splitting of the SiH(OH)-Si bond by NH<sub>2</sub>O⁻ at a (100)-type edge atom of a water-solvated ten-atom silicon cage with dangling bonds saturated by hydrogen, 3 further explicit waters, etchant at 1 mol/L, associative path; ωB97M-V/SMD//B3LYP-D4 (remark: this method missed its lab check); Gibbs energy of the reactant complex relative to the separated reactants (25 °C) -24.0 kJ/mol; Gibbs energy of the first transition state relative to the separated reactants (Si-O forms and H transfer, 25 °C) 18.7 kJ/mol; Gibbs energy of the first intermediate relative to the separated reactants (adduct, 25 °C) -19.4 kJ/mol; Gibbs energy of the second transition state relative to the separated reactants (Si-Si breaks, 25 °C) -11.9 kJ/mol; Gibbs energy of the second intermediate relative to the separated reactants (with the bond broken and a new group on the center, 25 °C) -19.0 kJ/mol; Gibbs energy of the third transition state relative to the separated reactants (H transfer, 25 °C) -2.8 kJ/mol
aqueous Si–Ge oxidation reaction between HOCl and the SiH<sub>2</sub>(GeH<sub>3</sub>)–GeH<sub>3</sub> molecular cluster model of SiGe, 3 further explicit waters, etchant at 1 mol/L, one-step oxidation; PBE0-D3(BJ)/SMD//B3LYP-D4 (remark: this method missed its lab check); Gibbs energy of the reactant complex relative to the separated reactants (25 °C) 25.1 kJ/mol; Gibbs energy of the transition state relative to the separated reactants (Si-O forms, Ge-O forms, Si-Ge breaks, O-Cl breaks and H transfer, 25 °C) 89.1 kJ/mol; Gibbs energy of the product complex relative to the separated reactants (25 °C) -332.5 kJ/mol
aqueous HfF<sub>3</sub>-OHf(OH)<sub>3</sub> + OH⁻ reaction (Hf–O cleavage, HfO<sub>2</sub> cluster model), 3 further explicit waters, etchant at 1 mol/L, hydrolysis; ωB97M-V/SMD//B3LYP-D4 (remark: this method missed its lab check; includes the metal's uptake of water; the metal may hold too few waters; forms with a further bridge, which can be much lower, were left out); Gibbs energy of the reactant complex relative to the separated reactants (25 °C) -192.5 kJ/mol; Gibbs energy of the transition state relative to the separated reactants (Hf-O breaks, 25 °C) -126.0 kJ/mol; Gibbs energy of the product complex relative to the separated reactants (25 °C) -145.0 kJ/mol
the aqueous cleavage of the Ga-O bond of GaF2(H2O)-OGa(OH)2(H2O) (a cluster model of Ga2O3) by HF, 3 further explicit waters, etchant at 1 mol/L, a path on which the metal first binds the new group; r2SCAN-D4/SMD//B3LYP-D4 (remark: this method missed its lab check; includes the metal's uptake of water; the metal may hold too few waters; forms with a further bridge, which can be much lower, were left out); Gibbs energy of the reactant complex relative to the separated reactants (25 °C) -42.6 kJ/mol; Gibbs energy of the first transition state relative to the separated reactants (Ga-F forms and H transfer, 25 °C) -19.5 kJ/mol; Gibbs energy of the intermediate relative to the separated reactants (with the bond whole and a new group other than water on the metal, 25 °C) -58.1 kJ/mol; Gibbs energy of the product complex relative to the separated reactants (25 °C) -37.8 kJ/mol
aqueous reaction of the OH⁻ ion with WO<sub>2</sub>(OH)-NHWO<sub>2</sub>OH (a model cluster for the oxidised surface of tungsten nitride) that breaks the W–N bond, 3 further explicit waters, etchant at 1 mol/L, hydrolysis; PBE0-D3(BJ)/SMD//B3LYP-D4 (remark: this method missed its lab check; includes the metal's uptake of water; the metal may hold too few waters; forms with a further bridge, which can be much lower, were left out); Gibbs energy of the reactant complex relative to the separated reactants (25 °C) -109.2 kJ/mol; Gibbs energy of the transition state relative to the separated reactants (W-N breaks, 25 °C) -100.9 kJ/mol; Gibbs energy of the product complex relative to the separated reactants (25 °C) -173.8 kJ/mol
breaking of the Al-N bond in a cluster model of AlN, AlCl₂(H₂O)-NHAl(OH)₂(H₂O), on reaction with F⁻ in the aqueous phase, pathway with the entering group first bound to the metal, at 1 M etchant with 3 more explicit waters; r2SCAN-D4/SMD//B3LYP-D4 (remark: this method missed its lab check; includes the metal's uptake of water; the metal may hold too few waters; forms with a further bridge, which can be much lower, were left out); Gibbs energy of the reactant complex relative to the separated reactants (25 °C) -27.3 kJ/mol; Gibbs energy of the first transition state relative to the separated reactants (Al-F forms and 2 H transfers, 25 °C) 2.7 kJ/mol; Gibbs energy of the intermediate relative to the separated reactants (with the bond whole and a new group other than water on the metal, 25 °C) -48.7 kJ/mol; Gibbs energy of the second transition state relative to the separated reactants (Al-N breaks, 25 °C) 2.7 kJ/mol; Gibbs energy of the product complex relative to the separated reactants (25 °C) -77.4 kJ/mol
aqueous Si-Ge scission with HF as the etching species (Si(GeH<sub>3</sub>)(OH)<sub>2</sub>-GeH<sub>3</sub> cluster for SiGe), no further explicit waters, etchant at 1 mol/L, direct path with no adduct; PBE0-D3(BJ)/SMD//B3LYP-D4 (remark: this method missed its lab check); Gibbs energy of the reactant complex relative to the separated reactants (25 °C) 1.9 kJ/mol; Gibbs energy of the transition state relative to the separated reactants (Si-F forms, Si-Ge breaks and H transfer, 25 °C) 153.3 kJ/mol; Gibbs energy of the product complex relative to the separated reactants (25 °C) -104.6 kJ/mol
NH<sub>2</sub>O⁻ attack in aqueous solution that breaks the Si–Si bond of SiH-Si at a (111)-type corner of a ten-atom silicon cage passivated with hydrogen, 3 further explicit waters, etchant at 1 mol/L, associative path; PBE0-D3(BJ)/SMD//B3LYP-D4 (remark: this method missed its lab check); Gibbs energy of the reactant complex relative to the separated reactants (25 °C) 24.0 kJ/mol; Gibbs energy of the first transition state relative to the separated reactants (Si-O forms, 25 °C) 36.5 kJ/mol; Gibbs energy of the first intermediate relative to the separated reactants (adduct, 25 °C) 11.2 kJ/mol; Gibbs energy of the second intermediate relative to the separated reactants (with the bond broken and a new group on the center, 25 °C) 56.2 kJ/mol; Gibbs energy of the third transition state relative to the separated reactants (H transfer, 25 °C) 81.5 kJ/mol; Gibbs energy of the product complex relative to the separated reactants (25 °C) 0.5 kJ/mol
Si-Si bond of SiH-Si at a corner of an H-terminated ten-atom silicon cluster (a (111) surface model), oxidized by H<sub>2</sub>O<sub>2</sub> in the presence of NH<sub>3</sub> in water, 3 further explicit waters, etchant at 1 mol/L, its parts already together, multistep oxidation; r2SCAN-D4/SMD//B3LYP-D4 (remark: this method missed its lab check); Gibbs energy of the reactant complex relative to the separated reactants (25 °C) 31.0 kJ/mol; Gibbs energy of the first transition state relative to the separated reactants (Si-O forms, 25 °C) 57.2 kJ/mol; Gibbs energy of the intermediate relative to the separated reactants (with the bond whole, 25 °C) 41.3 kJ/mol; Gibbs energy of the second transition state relative to the separated reactants (Si-O forms, Si-Si breaks and O-O breaks, 25 °C) 47.9 kJ/mol; Gibbs energy of the product complex relative to the separated reactants (25 °C) -430.0 kJ/mol
aqueous Ge–Si oxidation reaction between H<sub>2</sub>O<sub>2</sub> and the GeH<sub>2</sub>(SiH<sub>3</sub>)–SiH<sub>3</sub> molecular cluster model of SiGe, 1 further explicit water, etchant at 1 mol/L, multistep oxidation; r2SCAN-D4/SMD//B3LYP-D4 (remark: this method missed its lab check); Gibbs energy of the reactant complex relative to the separated reactants (25 °C) 26.1 kJ/mol; Gibbs energy of the first transition state relative to the separated reactants (Si-O forms, 25 °C) 134.3 kJ/mol; Gibbs energy of the intermediate relative to the separated reactants (with the bond whole, 25 °C) 127.5 kJ/mol; Gibbs energy of the second transition state relative to the separated reactants (Ge-O forms, Ge-Si breaks and O-O breaks, 25 °C) 115.3 kJ/mol; Gibbs energy of the product complex relative to the separated reactants (25 °C) -390.3 kJ/mol
reaction of the F⁻ anion with Si(OSiH<sub>3</sub>)(OH)<sub>2</sub>–OSiH<sub>3</sub> (model compound for SiO<sub>2</sub>) that cleaves the Si–O linkage in water, 6 further explicit waters, etchant at 1 mol/L, associative path; r2SCAN-D4/SMD//B3LYP-D4 (remark: this method missed its lab check); Gibbs energy of the reactant complex relative to the separated reactants (25 °C) -2.1 kJ/mol; Gibbs energy of the first transition state relative to the separated reactants (Si-F forms, 25 °C) 23.4 kJ/mol; Gibbs energy of the intermediate relative to the separated reactants (adduct, 25 °C) 11.9 kJ/mol; Gibbs energy of the second transition state relative to the separated reactants (Si-O breaks, 25 °C) 50.1 kJ/mol; Gibbs energy of the product complex relative to the separated reactants (25 °C) 9.5 kJ/mol
reaction Ge(GeH<sub>3</sub>)(SiH<sub>3</sub>)<sub>2</sub>-H + F⁻ (Ge-H cleavage, aqueous, SiGe cluster model), 3 further explicit waters, etchant at 1 mol/L, direct path with no adduct; PBE0-D3(BJ)/SMD//B3LYP-D4 (remark: this method missed its lab check); Gibbs energy of the reactant complex relative to the separated reactants (25 °C) 34.2 kJ/mol; Gibbs energy of the transition state relative to the separated reactants (Ge-F forms, Ge-H breaks and H transfer, 25 °C) 181.2 kJ/mol; Gibbs energy of the product complex relative to the separated reactants (25 °C) 70.2 kJ/mol